## MgZr3Co2 (space group P4/mmm), (110) surface, 4.3 Å film
hybrid DFT (HSE06) results
remark: doubtful: it includes the strain energy of another functional's geometry
surface energy γ: 1.55 J/m^2

## L12 Fe3Ge
PBEsol+DMFT results
largest screened d-shell local moment in the paramagnetic phase: 1.503 μB
largest unscreened (instantaneous) d-shell local moment: 2.178 μB

## cobalt zinc silicide (Co2ZnSi) (space group P4/mmm), (110) slab, thickness t = 15.2 Å
DFT (r2SCAN) results
surface energy γ: 2.07 J/m^2

## LaHf2Ir2 (space group I4/mmm), (100) surface, 4.5 Å film
vdW-DF results
mean density of states in a window of roughly ±0.2 eV centred on E_F: 1.066 states/eV per atom

## Ba-Au-Ga compound BaAuGa (space group P213), (001) slab, thickness t = 10.4 Å
r2SCAN+SOC results
mean density of states in a window of roughly ±0.2 eV centred on E_F: 0.561 states/eV per atom

## Co-Pt compound Co5Pt2 (space group C2/m), (001) slab, thickness t = 11.4 Å
hybrid DFT (HSE06) results
magnetization M: 1.61 Bohr magnetons per atom

## Sc-Ru-Pt compound Sc3Ru2Pt (space group P4/mmm), (101) slab, thickness t = 12.2 Å
DFT (r2SCAN) results
work function: 3.33 eV

## tantalum niobium carbide (TaNbC2) (space group R-3m), N_C (next to 6 Ta), doped with 25% nitrogen
vdW-DF-cx results
mean density of states in a window of roughly ±0.4 eV centred on E_F: 0.335 states/eV per atom